Simulation summary

* LuTlSeTe (R3m, #160): GGA-PBE formation energy -1.1 eV atom⁻¹
* HgZrN2 (R-3m): WC formation energy -0.8 eV atom⁻¹
* PdAgCuIn (P3m1): GGA-PBEsol formation energy 0.0 eV atom⁻¹
* V2MoN3 (Immm): r2SCAN meta-GGA (remark: doubtful: it includes the strain energy of another functional's geometry) formation energy -0.8 eV atom⁻¹